First-principles data

Within r2SCAN+rVV10, F-43m GaSb(110) on Fm-3m ZrO2(110), fit 2 is found to have a work of separation of 0.667 J/m², a shortest distance across of 1.83 Å and an interface dipole of 1.33 eV.

SnGa2MgN4 (I-42m) was studied in r2SCAN+rVV10, where its mass that the first step takes up as Mg equals 14.4 %.

Within r2SCAN+rVV10 with HSE06 band edges, Im-3m Na(111) on I41/amd BaCu2O2(100) (remark: this method failed a lab check: a barrier's change between two metals on one substrate) is found to have an electron barrier of 0.431 eV and a hole barrier of 2.15 eV.

Pnma SnS(100) on Cmcm InI(001) was studied in r2SCAN+rVV10 with HSE06 band edges, where its valence offset (film less substrate) equals -0.0683 eV and its conduction offset (film less substrate) equals -0.256 eV.

Within r2SCAN, a film of MoRe on a-HfO2 (remark: a learned potential made the glass) is found to have a work function of the parted electrode of 4.05 eV and a unrelaxed work of separation of 2.81 J/m².

a film of Pt3Lu on a-Al2O3 was studied in r2SCAN (remark: a learned potential made the glass), where its work function of the parted electrode equals 4.08 eV and its unrelaxed work of separation equals 1.65 J/m².

Pm-3m KMgF3(110) on R-3m Sr2NBr(10-14) was studied in r2SCAN+rVV10, where its work of separation equals 0.523 J/m², its shortest distance across equals 2.45 Å and its interface dipole equals 0.0467 eV.

the cubic PbTiO3(110)/In6S7(100) heterointerface was studied in r2SCAN+rVV10 with HSE06 band edges, where its valence offset (film less substrate) equals -1.72 eV and its conduction offset (film less substrate) equals 0.285 eV.

P-4m2 InGaP2(100) [zincblende (110)] on Pnnm OsP2(101) was studied in r2SCAN+rVV10, where its work of separation equals 1.71 J/m², its shortest distance across equals 2.19 Å and its interface dipole equals -0.384 eV.

the TaS2(0001)/Ca2V2O7(001) interface was studied in r2SCAN+rVV10 (remark: this method failed a lab check: work of separation), where its work of separation equals 0.348 J/m².

The (111) surface plane of Au3Pa (Fm-3m) was studied in r2SCAN, where its surface energy equals 1.15 J/m².

Ta4GaSi (I422) was studied in r2SCAN, where its bulk modulus equals 217 GPa.